{"formula": "Na3Dy4Cu24ZnO32", "sg": "I23", "xc": "r2SCAN+U", "mean atomic volume [A^3/atom]": 10.6}
{"formula": "ZrNbGa4", "sg": "Pmmm", "xc": "r2SCAN", "ρ [g/cc]": 7.61, "decomposition energy ΔEd (compound minus competing phases) [meV atom⁻¹]": 40, "cohesive energy [eV atom⁻¹]": 4.38, "DOS at EF [per eV per atom]": 0.31}
{"formula": "LaAgPd5ThS8", "sg": "Pmm2", "xc": "PBEsol", "incompressibility [GPa]": 110}
{"formula": "vanadium(IV) fluoride", "sg": "P21/c", "xc": "HSE06", "calculated lowest direct bandgap [eV]": 4.04}
{"formula": "CaLa3Co4Al8 (010)", "sg": "Cmcm", "xc": "RPBE", "remark": "on (010), next to Al, Ca, Co and La", "dissociative adsorption barrier of gas-phase N2 (RPBE) [eV]": 0.39, "activation barrier Ea for N2(ads) dissociation calculated with the RPBE functional [eV]": 1.12, "RPBE energy of the N2 dissociation transition state relative to the gas-phase molecule and clean surface [eV]": 0.39, "E_ads(dissociated N2, adjacent fragments, RPBE) [eV]": -0.72}
{"formula": "La4Y2O9", "sg": "C2/m", "xc": "r2SCAN", "ΔHf [eV atom⁻¹]": -3.70}
{"formula": "Lu6Y6Ni2CuGa3Ge6", "sg": "P21/m", "xc": "PBEsol", "mean atomic volume [A^3/atom]": 21.2}
{"formula": "Si(CN2)2", "sg": "P-4n2", "xc": "r2SCAN", "mean atomic volume [A^3/atom]": 18.6}
{"formula": "Zn5O2(PO4)2", "sg": "I-42d", "case": "(105) surface", "xc": "r2SCAN+rVV10", "remark": "may be polar", "surface energy per unit area [J m⁻²]": 1.06}
{"formula": "BHS", "sg": "R3m", "xc": "r2SCAN+rVV10", "magnetic moment per atom [μB per atom]": 0.00}
{"formula": "Zr4In2GaN2 (0001)", "sg": "P3m1", "case": "slab: large", "xc": "r2SCAN", "ΔE_ads(NH3) at the r²SCAN level [eV]": -0.74}
{"formula": "TiOI2", "sg": "Cmc21", "xc": "r2SCAN", "calculated bandgap energy [eV]": 2.08}
{"formula": "MgCdZnS3", "sg": "Cc", "xc": "HSE06", "calculated lowest direct bandgap [eV]": 3.36}
{"formula": "MnSiAs2O6", "sg": "P-1", "xc": "r2SCAN+U", "mean atomic volume [A^3/atom]": 15.4}
{"formula": "KGdSnO4", "sg": "P-421m", "xc": "r2SCAN", "modulus of rigidity [GPa]": 37, "modulus of elasticity [GPa]": 98}
{"formula": "LiCrSiO4", "sg": "P4122", "xc": "r2SCAN+U", "modulus of rigidity [GPa]": 120, "modulus of elasticity [GPa]": 295}
{"formula": "KSb3O8", "sg": "P-3m1", "xc": "HSE06", "calculated bandgap energy [eV]": 3.54}
{"formula": "CsLiNi6Sb2O12", "sg": "C2/m", "xc": "r2SCAN+U", "remark": "the magnetic order is undecided", "maximum magnetic moment on an individual atom [μ_B]": 1.67, "spontaneous magnetization [T]": 0.16, "energy by which FM order is favored over the best competing order [meV per magnetic atom]": -36}
{"formula": "MgAu2Ga (11-22)", "sg": "P63/mmc", "xc": "r2SCAN", "surface energy per unit area [J m⁻²]": 1.03}
{"formula": "CrWO4", "sg": "P21/c", "xc": "r2SCAN+U", "magnetic moment per atom [μB per atom]": 0.67}
{"formula": "Zn2Be8PoTe9", "sg": "P1", "xc": "HSE06 with spin-orbit coupling", "spin–orbit lowering of the HSE06 gap Eg [eV]": 0.39}
{"formula": "H2SiCO (21-30)", "sg": "P-62m", "xc": "r2SCAN+rVV10", "surface energy per unit area [J m⁻²]": 0.12}
{"formula": "MgPtIn", "sg": "F-43m", "xc": "r2SCAN", "ΔHf [eV atom⁻¹]": -0.68}
{"formula": "SrMnHf2S6", "sg": "C2/m", "xc": "HSE06", "calculated bandgap energy [eV]": 2.14}
{"formula": "Ni11AuSn4Te8", "sg": "P63/mmc", "case": "(0001) surface", "xc": "learned potential, on a structure that it relaxed and DFT didn't", "ML-potential ΔE_ads(COOH) on the ML-relaxed, not DFT-relaxed, structure [eV]": -0.23, "ML-potential ΔE_ads(HCOO) on the ML-relaxed, not DFT-relaxed, structure [eV]": -0.39, "MLIP adsorption energy difference (COOH minus HCOO) on an MLIP-relaxed structure without DFT relaxation [eV]": 0.16}
{"formula": "α-B2O3", "sg": "P3121", "xc": "r2SCAN", "magnetic moment per atom [μB per atom]": 0.00}
{"formula": "Ba2PdPt", "sg": "P21/m", "xc": "r2SCAN", "mean atomic volume [A^3/atom]": 30.0}
{"formula": "CaSm4CdNi2O12", "sg": "P-1", "xc": "HSE06", "remark": "4f levels left out", "calculated lowest direct bandgap [eV]": 2.59, "calculated band gap including spin-orbit coupling [eV]": 2.42}
{"formula": "Sr3CoN3", "sg": "P63/m", "xc": "r2SCAN", "remark": "the magnetic order is undecided", "magnetic moment per atom [μB per atom]": 0.00}
{"formula": "Zn75In4Cr25N104", "sg": "P1", "case": "no spin", "xc": "r2SCAN", "mean atomic volume [A^3/atom]": 11.5}
{"formula": "Ba2Cu2ZnO2Te2", "sg": "Cmce", "xc": "HSEsol", "calculated lowest direct bandgap [eV]": 1.99, "calculated band gap including spin-orbit coupling [eV]": 1.70, "ρ [g/cc]": 6.86, "decomposition energy ΔEd (compound minus competing phases) [meV atom⁻¹]": 16}
{"formula": "CsSc2W6Si6N18", "sg": "C2/m", "xc": "r2SCAN", "magnetic moment per atom [μB per atom]": 0.00}